Computed values

Q: What does DFT-r2SCAN give for rhombohedral YbNaS$_{2}$(10$\bar{1}$1) surface (R$\bar{3}$m, No. 166) (terminated by a half layer of Na, with S beneath)?
A: The sphere-integrated magnetic moment of the topmost ytterbium atoms is 0.73 μ_B.

Task: estimate the r2SCAN+U result for orthorhombic NbCoBa$_{4}$O$_{8}$(111) surface (Cmmm, No. 65) (O-terminated, with 2 Ba beneath).
Answer: sphere-integrated magnetic moment of the topmost cobalt atoms 2.80 μ_B

Q: What does DFT-r2SCAN give for rhombohedral Cu$_{2}$O$_{3}$(0001) surface (R$\bar{3}$c, No. 167) (Cu-terminated, with 3 O beneath)?
A: The sphere-integrated magnetic moment of the topmost copper atoms is 0.60 μ_B.

Task: estimate the r2SCAN+U result for monoclinic Sr$_{2}$MnP$_{3}$O$_{11}$(011) surface (P2$_{1}$/c, No. 14) (SrO$_{4}$-terminated, with O beneath).
Answer: sphere-integrated magnetic moment of the topmost manganese atoms 3.34 μ_B

Task: estimate the r2SCAN+U result for the (11-1) surface of Cr(BF4)2 (C2/c) (ending in F over B).
Answer: sphere-integrated magnetic moment of the topmost chromium atoms 3.16 μ_B

Task: estimate the DFT-r2SCAN result for orthorhombic Cu$_{3}$Ba$_{2}$LiO$_{6}$(111) surface (Fmmm, No. 69) (terminated by a half layer of Cu, with O beneath).
Answer: sphere-integrated magnetic moment of the topmost copper atoms 0.55 μ_B

Q: What does DFT-r2SCAN give for the (001) surface of stannite Cu2MnSnSe4 (I-42m) (ending in half a plane of Cu over 2 Se, pattern: 1 of 2 that end so)?
A: The sphere-integrated magnetic moment of the topmost manganese atoms is 4.28 μ_B.

Task: estimate the DFT-r2SCAN result for monoclinic IrCo$_{5}$(001) surface (C2/m, No. 12) (terminated by a half layer of Ir, with Co beneath).
Answer: sphere-integrated magnetic moment of the topmost iridium atoms 0.92 μ_B and sphere-integrated magnetic moment of the topmost cobalt atoms 2.12 μ_B

Task: estimate the DFT-r2SCAN result for tetragonal UPS(001) surface (P4/nmm, No. 129) (S-terminated, with U beneath).
Answer: sphere-integrated magnetic moment of the topmost uranium atoms 2.26 μ_B

Task: estimate the DFT-r2SCAN result for the (100) surface of Eu2In (Pnma) (ending in Eu over Eu).
Answer: sphere-integrated magnetic moment of the topmost europium atoms 7.09 μ_B

Task: estimate the DFT-r2SCAN result for Ruddlesden–Popper Ru$_{2}$Sr$_{3}$O$_{7}$(110) surface (Ccce, No. 68) (terminated by O (out of SrO$_{2}$), with SrO (out of SrO$_{2}$) and O beneath).
Answer: sphere-integrated magnetic moment of the topmost ruthenium atoms 1.08 μ_B

Task: estimate the DFT-r2SCAN result for tetragonal RuSnFeO$_{6}$(110) surface (P4$_{2}$nm, No. 102) (terminated by O (out of 3 O), with 2 O (out of 3 O) and Fe$_{2}$Sn$_{2}$Ru$_{2}$O$_{6}$ beneath).
Answer: sphere-integrated magnetic moment of the topmost iron atoms 3.70 μ_B

Q: What does DFT-r2SCAN give for tetragonal PdGd$_{2}$BaO$_{5}$(101) surface (P4/mbm, No. 127) (Gd-terminated, with 2 O beneath)?
A: The sphere-integrated magnetic moment of the topmost gadolinium atoms is 6.79 μ_B.

Q: What does r2SCAN+U give for cubic TiMnSr$_{2}$O$_{6}$(110) surface (Fm$\bar{3}$m, No. 225) (terminated by a half layer of O, with Sr$_{2}$MnTiO$_{2}$ beneath)?
A: The sphere-integrated magnetic moment of the topmost manganese atoms is 2.37 μ_B.

Q: What does r2SCAN+rVV10 give for orthorhombic Fe$_{2}$Y$_{5}$Te$_{2}$(001) surface (Cmcm, No. 63) (Te-terminated, with Y beneath)?
A: The sphere-integrated magnetic moment of the topmost iron atoms is 2.39 μ_B.

Task: estimate the DFT-r2SCAN result for the (111) surface of Y2ScCrS6 (P21/c) (ending in S over 3 S).
Answer: sphere-integrated magnetic moment of the topmost chromium atoms 2.65 μ_B

Q: What does DFT-r2SCAN give for trigonal Fe$_{5}$Ge(0001) surface (P$\bar{3}$m1, No. 164) (terminated by a half layer of Ge, with Fe beneath)?
A: The sphere-integrated magnetic moment of the topmost iron atoms is 2.96 μ_B.

Q: What does DFT-r2SCAN give for the (100) surface of Cu2(AsO4)Cl (P21/m) (ending in half a plane of Cu over Cl)?
A: The sphere-integrated magnetic moment of the topmost copper atoms is 0.58 μ_B.

Task: estimate the DFT-r2SCAN result for rhombohedral RuAuF$_{6}$(11$\bar{2}$0) surface (R$\bar{3}$, No. 148) (F-terminated, with F beneath).
Answer: sphere-integrated magnetic moment of the topmost ruthenium atoms 1.50 μ_B

Q: What does DFT-r2SCAN give for the (110) surface of V4Zn5 (I4/mmm) (ending in half a plane of Zn over V2Zn)?
A: The sphere-integrated magnetic moment of the topmost vanadium atoms is 1.09 μ_B.

Task: estimate the DFT-r2SCAN result for tetragonal Al$_{4}$Fe$_{8}$U(110) surface (I4/mmm, No. 139) (terminated by a half layer of Fe, with 2 Al beneath).
Answer: sphere-integrated magnetic moment of the topmost iron atoms 0.94 μ_B and sphere-integrated magnetic moment of the topmost uranium atoms 1.14 μ_B

Task: estimate the DFT-r2SCAN result for tetragonal InCu$_{2}$Gd$_{2}$(100) surface (P4/mbm, No. 127) (Gd-terminated, with Cu beneath).
Answer: sphere-integrated magnetic moment of the topmost gadolinium atoms 7.22 μ_B

Q: What does r2SCAN+rVV10 give for the (10-1) surface of C14H9CuNO5 (P21) (ending in CuO2H2 over C2H)?
A: The sphere-integrated magnetic moment of the topmost copper atoms is 0.61 μ_B.

Q: What does DFT-r2SCAN give for monoclinic Nb$_{2}$CrSe$_{4}$(20$\bar{1}$) surface (C2/m, No. 12) (Se-terminated, with Se and Nb beneath)?
A: The sphere-integrated magnetic moment of the topmost chromium atoms is 3.31 μ_B.

Task: estimate the DFT-r2SCAN result for the (110) surface of Ag2PdIrF8 (P-1) (ending in F over F, F and AgF).
Answer: sphere-integrated magnetic moment of the topmost iridium atoms 0.47 μ_B

Q: What does r2SCAN+rVV10 give for the (111) surface of AmSb (Fm-3m) (ending in half a plane of Sb over Am)?
A: The sphere-integrated magnetic moment of the topmost americium atoms is 6.38 μ_B.

Task: estimate the r2SCAN+U+rVV10 result for triclinic CoPO$_{3}$F·3H$_{2}$O(101) surface (P$\bar{1}$, No. 2) (O-terminated, with FH beneath).
Answer: sphere-integrated magnetic moment of the topmost cobalt atoms 2.62 μ_B

Task: estimate the r2SCAN+rVV10 result for orthorhombic MnSrBaSe$_{3}$(100) surface (Pnma, No. 62) (Sr-terminated, with Se, Ba, Se, Mn and Se beneath).
Answer: sphere-integrated magnetic moment of the topmost manganese atoms 4.11 μ_B

Task: estimate the DFT-r2SCAN result for monoclinic MnCr$_{3}$Zr$_{2}$(001) surface (C2/m, No. 12) (terminated by a half layer of Mn, with Zr beneath).
Answer: sphere-integrated magnetic moment of the topmost manganese atoms 3.96 μ_B and sphere-integrated magnetic moment of the topmost chromium atoms 2.87 μ_B

Task: estimate the DFT-r2SCAN result for the (110) surface of Mn3GeC (Pm-3m) (ending in half a plane of Mn over MnGeC).
Answer: sphere-integrated magnetic moment of the topmost manganese atoms 3.34 μ_B

Q: What does DFT-r2SCAN give for tetragonal Co$_{2}$MgSi(110) surface (P4/mmm, No. 123) (Co2MgSi-terminated, with Co2MgSi beneath)?
A: The sphere-integrated magnetic moment of the topmost cobalt atoms is 1.22 μ_B.

Q: What does DFT-r2SCAN give for orthorhombic Cr$_{2}$C(010) surface (Pbcn, No. 60) (C-terminated, with 2 Cr beneath)?
A: The sphere-integrated magnetic moment of the topmost chromium atoms is 2.15 μ_B.